Calculated properties

PdIn₂F₅ [P4/mmm, #123], (001) plane strained biaxially by +2%, remaining dimensions unchanged
functional: r2SCAN
density of states within about 0.2 eV of the Fermi level: 0.065 states/eV per atom
energy relative to the unstrained cell: 0.827 meV/atom
mean in-plane stress, positive in tension: 0.851 GPa

36H-SiC [P3m1], -2.25% biaxial strain in the (0001) plane, other dimensions held
functional: LDA
calculated band gap: 1.7 eV
observed: unstrained SiC (3C): band gap 2.3 eV (indirect; same value listed for 0 K and room temperature)

Co₃NiCu₂ [P4mm, #99]
functional: SCAN+rVV10
density of states within about 0.2 eV of the Fermi level: 0.623 states/eV per atom
spin polarisation near the Fermi level: -54.58 %
largest spin moment on one atom: 1.891 μB

CaAg₂GeS₄ [I4̄2m, #121], [001] axis strained uniaxially by -0.5%
functional: PET-MAD-S 1.6 (machine-learned potential)
volume: 22 Å³/atom